formula & symmetry & functional & remark & result \\
\hline
MoN(10-10) [P63mc]/PrSF(001) [P4/nmm] & - & r2SCAN+rVV10 & this method failed a lab check: work of separation & work of separation (WoS) 1.21 J/m2 \\
strontium trisulfide & Pmma, orthorhombic & an estimate of the branch point (r2SCAN) & - & E_BP − E_VBM -0.31 eV \\
Y0.5Bi0.5ScO3–KTaO3 heterointerface on a (001) KNbO3 substrate & - & a dielectric-dependent hybrid + spin-orbit coupling & - & VBO (Y0.5Bi0.5ScO3 relative to KTaO3) 0.910 eV; computed band gap E_g of Y0.5Bi0.5ScO3 4.23 eV; computed band gap E_g of KTaO3 3.76 eV \\
Mg0.3125Zn0.6875O/ZnO on GaN(0001) & - & HSE06 + spin-orbit coupling & this method failed a lab check: barrier for holes & VBO (Mg0.3125Zn0.6875O relative to ZnO) -0.243 eV \\
P42/mnm MoO2(101) on R-3m Sr3V2O8(0001) & - & r2SCAN+rVV10 & - & shortest interatomic distance across the interface 2.07 Å; interfacial dipole shift 3.05 eV \\
CuAl2(211) [I4/mcm]/LaMg3(100) [Fm-3m] & - & r2SCAN+rVV10 & - & work of separation (WoS) 2.12 J/m2; shortest interatomic distance across the interface 2.60 Å; Φ(CuAl2) − Φ(LaMg3) 1.12 eV \\
NbIr(101) [P4/mmm]/SrCaGe(001) [Pnma] & - & r2SCAN+rVV10 & this method failed a lab check: work of separation & work of separation (WoS) 1.96 J/m2 \\
monolayer WSSe (S side down) on TiSe2 & - & r2SCAN+rVV10 with HSE06 band edges & this method failed a lab check: a barrier's change between two contacts, against spectra & Schottky barrier Φ_n 1.37 eV; Schottky barrier Φ_p 0.558 eV \\
NbGa3(101) [I4/mmm]/Hf3Al3C5(0001) [P63/mmc] & - & r2SCAN+rVV10 & - & work of separation (WoS) 2.58 J/m2; shortest interatomic distance across the interface 2.42 Å; Φ(NbGa3) − Φ(Hf3Al3C5) 1.25 eV \\
BiOCl on In2Se3-oct & - & r2SCAN+rVV10 & - & adhesion energy 11.5 meV Å⁻²; interlayer distance d 3.40 Å; dipole-induced potential step at the interface -0.0622 eV \\
Ge(110) [Fd-3m]/BaAu2P4(001) [Fddd] & - & r2SCAN+rVV10 & - & shortest interatomic distance across the interface 2.35 Å \\
MoS2(0001) [R3m]/K3OI(100) [Pm-3m] & - & r2SCAN+rVV10 & - & work of separation (WoS) 0.490 J/m2; shortest interatomic distance across the interface 3.21 Å; interfacial dipole shift 2.05 eV \\